DFT results

Si substituting for Bi (next to 3 Bi) in Bi3Te2S in P-3m1 (1 in 18) was studied in LDA, where its calculated occupied-unoccupied gap equals 0.000 eV.